[r2SCAN+rVV10] hydroxylated (111) surface of bixbyite-type In2O3 with a bridging OH coverage of 3.4 nm⁻², O atom (in C2H5O; bonded to C, and to 2 In of the surface) of the adsorbed product of the step OH* + EtOH → OEt* + H2O, adsorbed at an areal density of 0.56/nm² (remark: the product may have lower forms): r(O-C) = 1.40 angstrom, d_min(O_ads–In_surf) = 2.23 angstrom, largest O(adsorbate)–In(surface) bond distance = 2.28 angstrom, vertical position with respect to the top non-H surface atom prior to adsorption = 0.0 angstrom
[r2SCAN+rVV10] bare AlN(10-10) surface, O atom (in C12H10Co2O6; bonded to C; 4.1 Å above the adsorbate-free surface's top heavy atom) of reacted dicobalt hexacarbonyl tert-butylacetylene (rearranged), adsorbed at an areal density of 0.59/nm² (remark: other products may be lower): r(O-C) = 1.14 angstrom